Q: What does DFT (PBEsol) give for TaN in No. 221 (using the WN cell parameters)?
A: The N(E) within ~0.2 eV of EF is 0.674 states/eV per atom, the unscreened plasma energy averaged over polarisation directions is 5.394 eV and the orientationally averaged ρλ figure of merit is 7.496 10⁻¹⁶ Ω m².

Q: What does BLYP give for IrCuIn₂ in No. 47?
A: The N(E) within ~0.2 eV of EF is 0.359 states/eV per atom and the average Fermi velocity is 6.593 10⁵ m/s.

Task: estimate the LDA (VWN) result for A15 Mo.
Answer: N(E) within ~0.2 eV of EF 0.582 states/eV per atom

Q: What does MS0 give for Si₇C in No. 38?
A: The N(E) within ~0.2 eV of EF is 0.043 states/eV per atom.

Q: What does AM05 give for WPd2 in Immm?
A: The N(E) within ~0.2 eV of EF is 0.568 states/eV per atom and the average Fermi velocity is 4.957 10⁵ m/s.

Task: estimate the HSE06 hybrid DFT result for TaNb₂Mo in No. 71 (using the HfNb₂Mo cell parameters).
Answer: N(E) within ~0.2 eV of EF 0.828 states/eV per atom and average Fermi velocity 5.151 10⁵ m/s

Task: estimate the r2SCAN+SOC result for YCuSn in No. 129.
Answer: N(E) within ~0.2 eV of EF 0.290 states/eV per atom

Q: What does rev-vdW-DF2 give for In2Cu in C2/c?
A: The N(E) within ~0.2 eV of EF is 0.331 states/eV per atom.

Task: estimate the rVV10 result for fluorite-type PtGa2 in Fm-3m (+2% uniaxial strain along [001]).
Answer: N(E) within ~0.2 eV of EF 0.466 states/eV per atom, average Fermi velocity 8.687 10⁵ m/s, E_strained − E_unstrained 0.555 meV atom⁻¹ and σ (uniaxial, tension positive) 0.504 GPa

Q: What does r2SCAN+rVV10 give for AuPbAs in P3m1 (on the lattice of AuSnAs)?
A: The N(E) within ~0.2 eV of EF is 0.440 states/eV per atom and the average Fermi velocity is 10.22 10⁵ m/s.

Q: What does r2SCAN meta-GGA give for Mg₃Cu₂ZnSi₂ in No. 156 (using the Mg₃Ir₂ZnSi₂ cell parameters)?
A: The N(E) within ~0.2 eV of EF is 0.260 states/eV per atom.

Q: What does DFT (PBEsol) give for LaRu2Si2N in I4/mmm (+3% uniaxial strain along [110])?
A: The N(E) within ~0.2 eV of EF is 0.260 states/eV per atom, the E_strained − E_unstrained is 7.216 meV atom⁻¹ and the σ (uniaxial, tension positive) is 4.927 GPa.

Q: What does PBEsol+D3(BJ) give for Ca2BiSb2 in Immm (-2.4% biaxial strain in the (100) plane)?
A: The N(E) within ~0.2 eV of EF is 0.381 states/eV per atom, the E_strained − E_unstrained is 6.674 meV atom⁻¹ and the mean in-plane normal stress in the tension-positive convention is -1.605 GPa.

Task: estimate the r2SCAN+SOC result for LaZr3 in P-6m2.
Answer: N(E) within ~0.2 eV of EF 1.087 states/eV per atom and average Fermi velocity 2.677 10⁵ m/s

Q: What does DFT (PBEsol) give for Ba₂Zn₂SiGe in No. 187?
A: The N(E) within ~0.2 eV of EF is 0.318 states/eV per atom, the shear modulus (VRH average) is 31.68 GPa, the isotropic Young's modulus in the Voigt–Reuss–Hill (VRH) scheme is 77.71 GPa, the elastic stiffness coefficient c11 is 97.82 GPa, the elastic stiffness coefficient c12 is 26.08 GPa and the elastic stiffness coefficient c13 is 27.51 GPa.

Task: estimate the r2SCAN+SOC result for Zr₃Ti₃Ga₂P in No. 189.
Answer: N(E) within ~0.2 eV of EF 0.657 states/eV per atom

Task: estimate the HSE06 hybrid DFT result for AlIn₂Se₂S₂ in No. 12.
Answer: N(E) within ~0.2 eV of EF 0.203 states/eV per atom

Task: estimate the OFR2 result for LaYSiSe in No. 160 (using the LaYGeSe cell parameters).
Answer: N(E) within ~0.2 eV of EF 0.263 states/eV per atom and average Fermi velocity 3.592 10⁵ m/s

Q: What does OFR2 give for HfIn₂Ga in No. 119?
A: The N(E) within ~0.2 eV of EF is 0.319 states/eV per atom and the average Fermi velocity is 7.072 10⁵ m/s.

Task: estimate the DFT (PBEsol) result for HfTa₂C₃ in No. 71.
Answer: N(E) within ~0.2 eV of EF 0.277 states/eV per atom, shear modulus (VRH average) 225.4 GPa, isotropic Young's modulus in the Voigt–Reuss–Hill (VRH) scheme 545.4 GPa, Hill-averaged Poisson ratio 0.210, polycrystalline longitudinal elastic wave velocity vl 6.595 km/s and transverse elastic wave velocity in the polycrystal 3.997 km/s

Task: estimate the r2SCAN meta-GGA result for Cu₂CdPbSe₂Te₂ in No. 42 (external pressure of 2 GPa).
Answer: N(E) within ~0.2 eV of EF 0.212 states/eV per atom

Task: estimate the r2SCAN meta-GGA result for Ir₅Si in No. 65 (using the Co₅Si cell parameters).
Answer: N(E) within ~0.2 eV of EF 0.531 states/eV per atom

Q: What does DFT-LDA give for Ga₂AlPSb₂ in No. 156 (-1.5% strain applied along the [11̄00] axis)?
A: The N(E) within ~0.2 eV of EF is 0.046 states/eV per atom.

Q: What does HSE06 hybrid DFT give for Y₂Pt₃PdSi₂ in No. 156 (using the Y₂Pt₃PdGa₂ cell parameters)?
A: The N(E) within ~0.2 eV of EF is 0.369 states/eV per atom.

Task: estimate the HSE06 hybrid DFT result for HfPt₅Al in No. 123.
Answer: N(E) within ~0.2 eV of EF 0.218 states/eV per atom

Q: What does r2SCAN-L give for L12 PdCu₃ (external pressure of 1.5 GPa)?
A: The N(E) within ~0.2 eV of EF is 0.379 states/eV per atom and the average Fermi velocity is 6.996 10⁵ m/s.

Task: estimate the WC result for Li₂HfZn₃ in No. 123.
Answer: N(E) within ~0.2 eV of EF 0.517 states/eV per atom

Task: estimate the OFR2 result for BaPt₂As in No. 122 (-3% [110] uniaxial strain, lateral dimensions fixed).
Answer: N(E) within ~0.2 eV of EF 0.284 states/eV per atom and σ (uniaxial, tension positive) -2.791 GPa

Task: estimate the DFT-LDA result for Mo₃SSe₃Te₂ in No. 156 (using the Zr₃SSe₃Te₂ cell parameters).
Answer: N(E) within ~0.2 eV of EF 0.595 states/eV per atom and largest single-site spin moment (m_max) 0.000 μ_B

Task: estimate the DFT (PBEsol) result for IrCuAl₂ in No. 186.
Answer: N(E) within ~0.2 eV of EF 0.404 states/eV per atom, shear modulus (VRH average) 56.51 GPa, isotropic Young's modulus in the Voigt–Reuss–Hill (VRH) scheme 151.6 GPa, elastic stiffness coefficient c11 256.4 GPa, elastic stiffness coefficient c12 99.93 GPa and elastic stiffness coefficient c13 119.6 GPa

Task: estimate the r2SCAN meta-GGA result for W₃TiRh₂ in No. 42.
Answer: N(E) within ~0.2 eV of EF 0.835 states/eV per atom, unscreened plasma energy averaged over polarisation directions 3.109 eV and orientationally averaged ρλ figure of merit 14.35 10⁻¹⁶ Ω m²

Q: What does HSE06 hybrid DFT give for Pt₄Pb in No. 87?
A: The N(E) within ~0.2 eV of EF is 0.497 states/eV per atom, the elastic stiffness coefficient c11 is 234.8 GPa, the elastic stiffness coefficient c12 is 203.8 GPa, the elastic stiffness coefficient c13 is 191.7 GPa, the elastic stiffness coefficient c33 is 220.2 GPa and the elastic stiffness coefficient c44 is 5.46 GPa.